{"compound": "H-decorated C_O defect in the near-interface region of a-Al2O3 on bixbyite In2O3(001)", "system": "at a depth of 6.2 Å from interface 1 in bixbyite In2O3", "method": "hybrid DFT (HSE06)", "remark": "one site in one model; a metastable level; this method missed its lab check", "thermodynamic charge transition level ε(+2/+1) above the valence-band maximum of bixbyite In2O3 [eV]": 2.25, "thermodynamic charge transition level ε(0/-1) above the valence-band maximum of bixbyite In2O3 [eV]": 2.21}